According to optB88-vdW//rev-vdW-DF2, the reaction cyclo[CCHCHCHCH]* → cyclo[CCCHCHCH]* + H* on Si-terminated PtSi(011) (axes b < a < c) precovered with 12.7 Pt per nm² (supercell area of 1.58 nm²) (remark: the same calculation in rev-vdW-DF2 missed its lab check on clean surfaces' barriers; the layer has a lower arrangement that the search missed; the surface itself rearranges; counts from the reactant's rearranged layer; the top may be too high, as its layer is in a higher form than the reactant's; the layer is metastable) has a transition-state destabilization relative to the clean surface, both energies referenced to the gas (positive = less stable) of -0.05 eV. At the harmonic transition-state theory on RPBE//rev-vdW-DF2 level, the reaction Ru(acac)3* → Ru(acac)2* + acac* on Al-terminated RuAl(100) precovered with 2.5 CH3 per nm² (1.61 nm² cell, acac: acetylacetonate) (remark: any barrier to entering the layer is left out; DFT didn't follow the whole path; may be too fast, as any rise to the separated fragments isn't counted) shows a log₁₀ of the reaction probability per gas-surface collision at 300 °C, without blocking by the layer of -6.0.